First-principles data

gaseous MoF2⁺ (quartet, cation of: molybdenum difluoride) was studied in ωB97X-D3(BJ), where its Hirshfeld charge on the Mo atom equals 1.33 e, its Hirshfeld charge on each F atom equals -0.17 e, its Hirshfeld spin population on the Mo atom equals 2.78 and its Hirshfeld spin population on each F atom equals 0.11. gaseous MoH2F2 (name: difluorodihydridomolybdenum) was studied in ωB97X-D3(BJ) (remark: a ground state's spin is unsure), where its Hirshfeld charge on the Mo atom equals 0.74 e, its Hirshfeld charge on each H atom equals -0.11 e, its Hirshfeld charge on each F atom equals -0.25 e, its Hirshfeld spin population on the Mo atom equals 1.80, its Hirshfeld spin population on each H atom equals 0.02 and its Hirshfeld spin population on each F atom equals 0.08. Within ωB97X-D3(BJ), gaseous Mo(OH)3 (name: trihydroxomolybdenum) is found to have a Hirshfeld charge on the Mo atom of 0.69 e, a Hirshfeld charge on each hydroxo ligand of -0.23 e, a Hirshfeld spin population on the Mo atom of 2.72 and a Hirshfeld spin population on each hydroxo ligand of 0.09. gaseous MoCl(NCMe) (name: (acetonitrile)chloromolybdenum) was studied in ωB97X-D3(BJ) (remark: a ground state's spin is unsure), where its Hirshfeld charge on the Mo atom equals 0.24 e, its Hirshfeld charge on the Cl atom equals -0.39 e, its Hirshfeld charge on the acetonitrile ligand equals 0.14 e, its Hirshfeld spin population on the Mo atom equals 4.58, its Hirshfeld spin population on the Cl atom equals 0.14 and its Hirshfeld spin population on the acetonitrile ligand equals 0.28. gaseous Mo(CO)(NH3)⁻ (quartet, anion of: ammine(carbonyl)molybdenum) was studied in ωB97X-D3(BJ), where its Hirshfeld charge on the Mo atom equals -0.41 e, its Hirshfeld charge on the carbonyl ligand equals -0.47 e, its Hirshfeld charge on the ammine ligand equals -0.11 e, its Hirshfeld spin population on the Mo atom equals 3.24, its Hirshfeld spin population on the carbonyl ligand equals -0.01 and its Hirshfeld spin population on the ammine ligand equals -0.23. gaseous MoOBr⁻ (triplet, anion of: bromooxomolybdenum) was studied in ωB97X-D3(BJ) (remark: a ground state's spin is unsure), where its Hirshfeld charge on the Mo atom equals -0.12 e, its Hirshfeld charge on the O atom equals -0.47 e, its Hirshfeld charge on the Br atom equals -0.42 e, its Hirshfeld spin population on the Mo atom equals 2.00, its Hirshfeld spin population on the O atom equals -0.04 and its Hirshfeld spin population on the Br atom equals 0.05. gaseous MoFCl2⁻ (quintet, anion of: dichlorofluoromolybdenum) was studied in ωB97X-D3(BJ), where its Hirshfeld charge on the Mo atom equals 0.30 e, its Hirshfeld charge on the F atom equals -0.39 e, its Hirshfeld charge on each Cl atom equals -0.46 e, its Hirshfeld spin population on the Mo atom equals 3.60, its Hirshfeld spin population on the F atom equals 0.13 and its Hirshfeld spin population on each Cl atom equals 0.14. Within ωB97X-D3(BJ), gaseous Mo(NtBu)(NMe2)⁻ (triplet, anion of: (tert-butylimido)(dimethylamido)molybdenum) is found to have a Hirshfeld charge on the Mo atom of -0.01 e, a Hirshfeld charge on the tert-butylimido ligand of -0.56 e, a Hirshfeld charge on the dimethylamido ligand of -0.43 e, a Hirshfeld spin population on the Mo atom of 2.05, a Hirshfeld spin population on the tert-butylimido ligand of -0.08 and a Hirshfeld spin population on the dimethylamido ligand of 0.02. Within ωB97X-D3(BJ), gaseous MoCl2(OH)⁻ (quintet, anion of: dichloro(hydroxo)molybdenum) is found to have a Hirshfeld charge on the Mo atom of 0.28 e, a least positive Hirshfeld charge on one Cl atom of -0.47 e, a most positive Hirshfeld charge on one Cl atom of -0.45 e, a Hirshfeld charge on the hydroxo ligand of -0.36 e, a Hirshfeld spin population on the Mo atom of 3.60 and a lowest Hirshfeld spin population on one Cl atom of 0.12. Within ωB97X-D3(BJ), gaseous Mo(C4H6)(CO)4⁻ (doublet, rearranged, anion of: (butadiene)tetracarbonylmolybdenum) is found to have a Hirshfeld charge on the Mo atom of 0.24 e and a Hirshfeld spin population on the Mo atom of 0.13. Within ωB97X-D3(BJ), gaseous MoO(Me-amd) (name: (N,N'-dimethylacetamidinato)oxomolybdenum) is found to have a Hirshfeld charge on the Mo atom of 0.51 e, a Hirshfeld charge on the O atom of -0.43 e, a Hirshfeld charge on the N,N'-dimethylacetamidinato ligand of -0.08 e, a Hirshfeld spin population on the Mo atom of 2.76, a Hirshfeld spin population on the O atom of 0.06 and a Hirshfeld spin population on the N,N'-dimethylacetamidinato ligand of 0.18. Within ωB97X-D3(BJ), gaseous MoFCl5⁺ (doublet, cation of: pentachlorofluoromolybdenum) is found to have a Hirshfeld charge on the Mo atom of 0.81 e, a Hirshfeld charge on the F atom of -0.15 e, a least positive Hirshfeld charge on one Cl atom of 0.03 e, a most positive Hirshfeld charge on one Cl atom of 0.08 e, a Hirshfeld spin population on the Mo atom of 0.01 and a Hirshfeld spin population on the F atom of 0.00. Within ωB97X-D3(BJ), gaseous MoCpH (name: (cyclopentadienyl)hydridomolybdenum) (remark: a ground state's spin is unsure) is found to have a Hirshfeld charge on the Mo atom of 0.43 e, a Hirshfeld charge on the cyclopentadienyl ligand of -0.20 e, a Hirshfeld charge on the lone H on the central Mo of -0.23 e, a Hirshfeld spin population on the Mo atom of 1.77, a Hirshfeld spin population on the cyclopentadienyl ligand of 0.20 and a Hirshfeld spin population on the lone H on the central Mo of 0.02. Within ωB97X-D3(BJ), gaseous Mo(NtBu)2(NH2) (name: amidobis(tert-butylimido)molybdenum) is found to have a Hirshfeld charge on the Mo atom of 0.64 e, a Hirshfeld charge on each tert-butylimido ligand of -0.24 e, a Hirshfeld charge on the amido ligand of -0.15 e, a Hirshfeld spin population on the Mo atom of 0.99, a Hirshfeld spin population on each tert-butylimido ligand of 0.00 and a Hirshfeld spin population on the amido ligand of 0.01. Within ωB97X-D3(BJ), gaseous MoI3⁺ (triplet, cation of: molybdenum triiodide) is found to have a Hirshfeld charge on the Mo atom of 0.52 e, a least positive Hirshfeld charge on one I atom of 0.13 e, a most positive Hirshfeld charge on one I atom of 0.18 e, a Hirshfeld spin population on the Mo atom of 1.87, a lowest Hirshfeld spin population on one I atom of -0.01 and a highest Hirshfeld spin population on one I atom of 0.13. Within ωB97X-D3(BJ), gaseous MoCl5(OH) (name: pentachloro(hydroxo)molybdenum) is found to have a Hirshfeld charge on the Mo atom of 0.78 e, a least positive Hirshfeld charge on one Cl atom of -0.21 e, a most positive Hirshfeld charge on one Cl atom of -0.12 e and a Hirshfeld charge on the hydroxo ligand of -0.04 e.